compound	space group	system	functional	remark	result
O(2×2)/Ru(0001) surface with hcp-site O at 1/4 ML coverage	-	Cl atom (bonded to W, and to Ru of the surface) of intact adsorbed WOCl4, adsorbed at a surface density of 0.99 × 10¹⁴ per cm²	r²SCAN+rVV10	at best metastable, as a reacted form is lower	bond length Cl-W 2.62 Å; bond length Cl-Ru (to the surface) 2.48 Å; height above the adsorbate-free surface's top heavy atom 1.3 Å
ordered Hf0.5Zr0.5O2	Pc, #7	lanthanum substituting for hafnium neighboring yttrium substituting for zirconium, polar orthorhombic phase, Hf and Zr in alternate (001) planes, charge -1, spin 1/2, about C1 symmetry, nucleus: Hf with 7 O at 2.07 to 2.20 Å, 2.13 Å from the atom with the most spin	hybrid DFT (HSE06)	this charge is never the stable one; the defect's images may have set the spin's place	net spin on the atom (in its Voronoi cell) -0.007 electrons; net p spin on the atom (in its PAW sphere) -0.001 electrons; net d spin on the atom (in its PAW sphere) -0.007 electrons
α-gallium(III) oxide	-	platinum interstitial	r²SCAN with HSE06 band edges	a lower state may be missing; an unsure finite-size correction; a charge may not be stable; the guest may have taken a host atom's site	zero phonon line (hole capture at charge +3) 2.63 eV; relaxation energy (hole capture at charge +3) 1.72 eV; emission width at 300 K (hole capture at charge +3) 0.81 eV
the aqueous conversion of [Cd(C6H4O2)2(H2O)2]²⁻ (distorted trigonal bipyramidal, singlet, ligand bound by 3 phenolic O) to [Cd(C6H4O2)2]²⁻ (tetrahedral, singlet, ligand bound by 4 phenolic O)	-	balanced by liquid water; ligand, in any protonation state: catecholate	ωB97M-V/SMD//B3LYP-D4 with no outer waters	not checked against measurements	standard Gibbs energy change at 25 °C -29.1 kJ/mol
interstitially incorporated Zr in amorphous HfO2	-	net charge +3, Fermi energy at midgap, cell average over ground-state sites	DD-PBE0 on r²SCAN geometries	not checked against measurements; a learned potential made the glass; charge or spin leaves the guest in some cells	solution energy (against a free Zr atom) -9.01 eV
wurtzite GaN	P63mc	Mg on Ga's site next to P on N's site, in its lowest form at each charge	DD-r²SCAN	the pair may not be bound; not checked against measurements	lowest principal value of the elastic dipole (positive if it expands the crystal) (charge -1, Fermi level at the valence band top) 20.9 eV; middle principal value of the elastic dipole (positive if it expands the crystal) (charge -1, Fermi level at the valence band top) 22.1 eV; highest principal value of the elastic dipole (positive if it expands the crystal) (charge -1, Fermi level at the valence band top) 22.1 eV
4H-SiC	P63mc	interstitial H next to interstitial O, net spin 1 μB at charge 0 and 0 μB at charge -1, in a metastable form at charge -1	DFT (r2SCAN)	one charge is never the lowest (negative U); one charge would lose its carrier to a band; from an extrapolated curve; such values missed their lab check	relaxation energy (charge -1, from the geometry of charge 0) 0.35 eV; Huang Rhys factor (charge -1, from the geometry of charge 0) 8.1
solid Mn(hfac)2(H2O)2	-	molecular crystal, space group C2/c, 2 formula units per primitive cell, an ordered model of a disordered crystal	rev-vdW-DF2	this method missed its lab check on differences between like compounds; this functional's sublimation energies depend on the pseudopotentials	static sublimation energy (no vibrations) 173.0 kJ/mol; sublimation enthalpy at 298 K (estimated as the static energy minus 2RT) 168.1 kJ/mol; energy to separate the crystal into unrelaxed molecules 208.3 kJ/mol; energy change of a free molecule on relaxing from its shape in the crystal -35.3 kJ/mol
amorphous Ga-Zn oxide (Ga:Zn = 1:5)	-	O atom (bonded to 1 Ga and 3 Zn; 3.08 Å from the defect) at an O vacancy (charge 0; the missing O was bonded to 4 Zn; nearest metals Zn at 1.5 Å, Zn at 1.7 Å, Zn at 2.4 Å, Zn at 2.9 Å and Zn at 3.0 Å)	DFT (r2SCAN)	such values missed their lab check; a learned potential made the glass; includes a lasting rearrangement of the glass	quadrupole coupling C_Q of ¹⁷O -3.08 MHz; field-gradient asymmetry η 0.77
interstitial O near the interface of non-crystalline Al2O3 on β-Ga2O3(-201)	-	0.7 Å into the β-Ga2O3 from interface 1, bonded to 1 Al + 1 Ga + 1 O at charge +1, bonded to 3 Al at charge -2	hybrid DFT (HSE06)	one site in one model; this method missed its lab check	isotropic O-17 hyperfine coupling of the atom with the most spin (charge state +1) -43.7 MHz
O_i near the a-HfO2/a-Al2O3 interface	-	0.9 Å into the amorphous HfO2 from interface 1, bonded to 1 Hf + 1 O at charge +2, bonded to 2 Al + 1 Hf at charge -2	hybrid DFT (HSE06)	one site in one model; includes a wider rearrangement of the stack; not converged with the cell's size; this method missed its lab check; includes rebonding	vertical level above valence band of amorphous HfO2 (charge +2 to +1) 3.25 eV; relaxation energy after the vertical transition (charge +2 to +1) 2.23 eV; mass-weighted displacement ΔQ between the charge states (+2/+1) 12.3 amu^½ Å
anatase TiO2 with 1 W for Ti and 2 N for O in 16 formula units	-	lowest arrangement found, stress-free, space group Pm	r²SCAN+rVV10	not checked against measurements	shortest lattice constant 3.765 Å; middle lattice constant 3.817 Å; longest lattice constant 9.522 Å; volume per formula unit 34.21 Å³; largest displacement from an ideal site 0.26 Å